Computed values

| Compound | Space group | System | Functional | Remark | Result |
|---|---|---|---|---|---|
| Rb2Zn2OS2 | No. 12 | neutral O self-interstitial (O_i), cell size N_atoms = 28 | HISS | - | calculated widest gap near the Fermi level 3.802 eV; calculated gap between filled and empty levels 3.802 eV |
| titanium gallium carbide (Ti3GaC) | No. 12 | (110) slab, thickness t = 8.9 Å | r2SCAN | - | density of states within about 0.2 eV of the Fermi level 0.716 states/eV per atom |
| φ-AgIn2 | No. 140 | Lu dopant on an In site (Lu_In), 1 out of 16 | MS1 | doubtful: it includes the strain energy of another functional's geometry | substitution energy -1.02 eV |
| Ti-Sn compound Ti2Sn | No. 194 | Lu dopant on a Sn site (Lu_Sn), 1 out of 12 | MACE-MPA-0 (machine-learned potential) | - | substitution energy 2.27 eV |
| Sn2HfSiO6 | No. 146 | two-dimensional (2D) nanosheet, 2 monolayers | HSE06 | - | calculated smallest direct gap 4.220 eV |
| manganese zirconium germanide (Mn2ZrGe2) | No. 139 | (100) slab, thickness t = 5.6 Å | PBEsol | - | surface energy 2.28 J/m² |
| MnAgAl2 | P4/mmm | - | r2SCAN+SOC | - | density of states within about 0.2 eV of the Fermi level 0.348 states/eV per atom; largest spin moment on one atom 3.065 μB; largest orbital moment on one atom, in size 0.009 μB |
| Pb7SnS4Se4 | No. 10 | neutral Se vacancy (V_Se), 32-atom cell, chemical potentials of the pure elements | PBEsol | doubtful | defect formation energy 2.12 eV |
| Np-Pt compound NpPt | No. 63 | (010) slab, thickness t = 5.1 Å | r2SCAN | doubtful: it includes the strain energy of another functional's geometry | surface energy 0.97 J/m² |
| strontium magnesium platinum germanide (SrMg2PtGe) | No. 107 | neutral Pt self-interstitial (Pt_i), cell size N_atoms = 25 | r2SCAN | - | density of states within about 0.4 eV of the Fermi level 0.415 states/eV per atom |
| ordered Ca3Sn0.5Si0.5O | No. 51 | - | HSE06 | - | density 3.207 g/cm³; mean distance to the nearest neighbour 2.570 Å; lattice constant a 6.750 Å; lattice constant b 4.771 Å; lattice constant c 13.48 Å; mean distance from Si to its 12 nearest neighbours 3.350 Å |
| Bi2SbSe3 | No. 164 | - | LDA | - | calculated gap between filled and empty levels 0.000 eV |